- rearranged form of fluorinated β-Ga2O3(010), with terminal F and bridging F, recoil ejection of O from the surface, kick 25° from the outward normal at a random open azimuth to the O atom, which has 3 O-Ga bonds to the surface and lies 1.75 Å below the highest atom, 1.37 nm² cell at 0 K, one trajectory after a recoil of 10.05 eV: r2SCAN molecular dynamics strongest attractive force pulling the oxygen atom back towards the surface 5.55 eV/Å, height gained by the oxygen atom at the force maximum 1.23 Å, polar emission angle as the O comes clear of the surface 12 deg, parallel kinetic energy E∥ of O on clearing the surface 0.03 eV, substrate kinetic energy as the oxygen atom escapes from the surface 0.80 eV, greatest atomic displacement in the substrate at the instant the recoiling O escapes 0.54 Å